Within DFT (r2SCAN), tetragonal Sn₄ZnPd₃Sr₂ in P4̄m2, tetragonal is found to have a resistivity–mean free path product along the worst axis of 27.2 ×10⁻¹⁶ Ω m².
Within r2SCAN+rVV10, monoclinic RhCuTe₄ in P2/m, monoclinic is found to have a resistivity–mean free path product along the worst axis of 63.0 ×10⁻¹⁶ Ω m².
tetragonal AgZr₂Mg₂ in I4/mmm, tetragonal was studied in DFT (r2SCAN), where its resistivity–mean free path product along the worst axis equals 23.7 ×10⁻¹⁶ Ω m².
Within DFT (r2SCAN), MoNiB in P21/m is found to have a resistivity–mean free path product along the worst axis of 24.0 ×10⁻¹⁶ Ω m².
Within DFT (r2SCAN), trigonal V₈Ge₂C₃N₃ in P3̄m1, trigonal is found to have a resistivity–mean free path product along the worst axis of 42.1 ×10⁻¹⁶ Ω m².
Within DFT (r2SCAN), orthorhombic NiCa in Cmcm, orthorhombic is found to have a resistivity–mean free path product along the worst axis of 39.7 ×10⁻¹⁶ Ω m².
Within DFT (r2SCAN), La3Pd12Ga in P4/mmm is found to have a resistivity–mean free path product along the worst axis of 41.8 ×10⁻¹⁶ Ω m².
Ag2InSn2 in P-1 was studied in DFT (r2SCAN), where its resistivity–mean free path product along the worst axis equals 22.6 ×10⁻¹⁶ Ω m².
Within DFT (r2SCAN), tetragonal AlAu₆Ti₂ in P4₂/mnm, tetragonal is found to have a resistivity–mean free path product along the worst axis of 22.1 ×10⁻¹⁶ Ω m².
TaNb6W in P4/mmm was studied in DFT (r2SCAN), where its resistivity–mean free path product along the worst axis equals 5.03 ×10⁻¹⁶ Ω m².
tetragonal Zn₃CrHf₄ in P4/mmm, tetragonal was studied in DFT (r2SCAN), where its resistivity–mean free path product along the worst axis equals 63.3 ×10⁻¹⁶ Ω m² and its spin polarization of the current equals -19 %.
Within DFT (r2SCAN), monoclinic SnCu₂Pd₆ in C2/m, monoclinic is found to have a resistivity–mean free path product along the worst axis of 19.1 ×10⁻¹⁶ Ω m².
orthorhombic Ni₃V₃Ta₆C₂ in Imm2, orthorhombic was studied in DFT (r2SCAN), where its resistivity–mean free path product along the worst axis equals 44.6 ×10⁻¹⁶ Ω m².
Within DFT (r2SCAN), monoclinic ZnPtCa₃ in P2₁/c, monoclinic is found to have a resistivity–mean free path product along the worst axis of 30.9 ×10⁻¹⁶ Ω m².
Within DFT (r2SCAN), tetragonal IrLaGeO in P4/nmm, tetragonal is found to have a resistivity–mean free path product along the worst axis of 275 ×10⁻¹⁶ Ω m².
Within DFT (r2SCAN), Pd8Sn2S in Immm is found to have a resistivity–mean free path product along the worst axis of 54.9 ×10⁻¹⁶ Ω m².
hexagonal Ni₃Mg₂P in P6₃/mmc, hexagonal was studied in DFT (r2SCAN), where its resistivity–mean free path product along the worst axis equals 23.8 ×10⁻¹⁶ Ω m².
monoclinic Ag₂Mg₃Y₂ in C2/m, monoclinic was studied in DFT (r2SCAN), where its resistivity–mean free path product along the worst axis equals 16.4 ×10⁻¹⁶ Ω m².
tetragonal BiLaCa in I4/mmm, tetragonal was studied in r2SCAN+rVV10, where its resistivity–mean free path product along the worst axis equals 287 ×10⁻¹⁶ Ω m² and its spin polarization of the current equals 23 %.
Ca2Pd9Bi in P4/mmm was studied in DFT (r2SCAN), where its resistivity–mean free path product along the worst axis equals 20.5 ×10⁻¹⁶ Ω m².
Ca2Au3Ga4Sn in P-4m2 was studied in DFT (r2SCAN), where its resistivity–mean free path product along the worst axis equals 20.8 ×10⁻¹⁶ Ω m².
hexagonal Al₃Rh₂RuSc₃ in P6̄2m, hexagonal was studied in DFT (r2SCAN), where its resistivity–mean free path product along the worst axis equals 16.8 ×10⁻¹⁶ Ω m².
Within DFT (r2SCAN), ScPd3In2 in P4/mmm is found to have a resistivity–mean free path product along the worst axis of 12.1 ×10⁻¹⁶ Ω m².
Within DFT (r2SCAN), orthorhombic RuCr in Cmmm, orthorhombic is found to have a resistivity–mean free path product along the worst axis of 19.6 ×10⁻¹⁶ Ω m².
Within DFT (r2SCAN), Ca2AgGa5 in Cmcm is found to have a resistivity–mean free path product along the worst axis of 41.1 ×10⁻¹⁶ Ω m².
orthorhombic CuHf₂BaAs₄ in Cmcm, orthorhombic was studied in DFT (r2SCAN), where its resistivity–mean free path product along the worst axis equals 63.7 ×10⁻¹⁶ Ω m².
tetragonal RuCoYSi₂ in I4̄m2, tetragonal was studied in DFT (r2SCAN), where its resistivity–mean free path product along the worst axis equals 18.2 ×10⁻¹⁶ Ω m².
Within DFT (r2SCAN), Ti4GaSi7 in I-4m2 is found to have a resistivity–mean free path product along the worst axis of 57.6 ×10⁻¹⁶ Ω m².
Within DFT (r2SCAN), CaMg4Si2 in P42/mnm is found to have a resistivity–mean free path product along the worst axis of 32.2 ×10⁻¹⁶ Ω m².
rhombohedral SnTi₂S in R3m, rhombohedral was studied in DFT (r2SCAN), where its resistivity–mean free path product along the worst axis equals 27.2 ×10⁻¹⁶ Ω m².
Within DFT (r2SCAN), rhombohedral AuY₈Se₄S₃ in R3̄m, rhombohedral is found to have a resistivity–mean free path product along the worst axis of 30.6 ×10⁻¹⁶ Ω m².
Within DFT (r2SCAN), tetragonal AuRhCa₂ in P4/mmm, tetragonal is found to have a resistivity–mean free path product along the worst axis of 23.1 ×10⁻¹⁶ Ω m².